DFT results

[r²SCAN] KBaFe2O6 in P4/mmm: cell volume per atom = 11.6 Å^3/atom